Calculated properties

gas-phase reaction SnEt2 → SnEt + Et
functional: ωB97M-V//PBE0-D3(BJ)
bond dissociation enthalpy at 298 K: 211.4 kJ/mol
ΔrG (298 K, 1 bar): 157 kJ/mol
ΔrG (500 K, 1 bar): 118 kJ/mol
ΔrG (700 K, 1 bar): 79 kJ/mol

an extra Cu atom in hydrogenated amorphous silicon carbonitride (SiCN:H) with 21% H, charge 0, mean over cells' lowest sites
functional: r²SCAN+rVV10 on r²SCAN geometries
remark: not checked against measurements; the glass is a bond-switching model; charge or spin leaves the guest in some cells; the guest binds to a flaw of the glass in some cells; the glass settled further in some cells
solution energy relative to bulk Cu: 0.69 eV
E_sol (ref. free Cu atom): -3.45 eV

bare (111)-oriented copper surface, C atom (bonded to O and 2 C, and to Cu of the surface; C-O 1.44 Å, C-C 1.47 to 1.52 Å, C-surface Cu 2.05 Å) of intact adsorbed hexafluoroacetylacetone (enol), coverage 1.14 per nm²
functional: r²SCAN+rVV10
z − z(top heavy atom of the adsorbate-free surface): 2.0 Å

SnS-type GeS monolayer, at -2% biaxial strain, relaxed from a polar start
functional: DFT-r2SCAN
remark: not checked against measurements
theoretical Eg: 1.9 eV